Zn4AgInLa6 (I4/mmm), [001] axis strained uniaxially by +1.2% | GGA-PBEsol | mean density of states in a window of roughly ±0.4 eV centred on E_F: 0.961 states/eV per atom | strain energy per atom: 0.344 meV/atom | uniaxial normal stress (compression negative): 0.354 GPa
ZnGeS3 (R-3) | DFT-LDA (remark: doubtful: it relaxed to a cell whose proportions differ from the given one's by over 8%) | mean atomic volume: 18.0 A^3/atom
SrSbBiO6 (P312) | DFT-LDA | orientationally averaged electronic relative permittivity ε_r,∞: 3.909 | direction-averaged n(0): 1.977 | optical anisotropy Δn (n_e − n_o): -0.269
Ni2P (I4/mcm), at a pressure of 8 GPa | r²SCAN | mean density of states in a window of roughly ±0.2 eV centred on E_F: 0.637 states/eV per atom
ScPdNi4 (F-43m) | r²SCAN (remark: without LO-TO splitting) | highest-frequency Γ mode without LO–TO splitting: 366 cm-1
YPd2Al (P63/mmc) | r2SCAN+SOC | mean atomic volume: 18.7 A^3/atom
GaAu2BaGe (I-4m2), (110) in-plane biaxial strain of -0.75% | r2SCAN+SOC | mean density of states in a window of roughly ±0.2 eV centred on E_F: 0.427 states/eV per atom | strain energy per atom: 0.567 meV/atom | average in-plane normal stress (+ tensile, − compressive): -0.524 GPa
CuTaGe2 (P4/nmm) | GGA-PBEsol | calculated E_gap: 0.00 eV
Ti2Zr3TaN6 (P-3m1) | N12 | formation energy: -1.51 eV atom⁻¹
Ga3AlAs2Sb2 (C2) | rSCAN (remark: doubtful: it includes the strain energy of another functional's geometry) | energy of mixing ΔE_mix (reference states: Al2AsSb and Ga2AsSb, both in space group I-42d): 2.567 meV/atom
PuCl3 (P63/m), (0001) in-plane biaxial strain of +3% | GGA-PBEsol | out-of-plane strain normal to (0001): -2.553 %
NiCu3In2 (P-3m1) | GGA-PBEsol (remark: without LO-TO splitting) | highest-frequency Γ mode without LO–TO splitting: 201 cm-1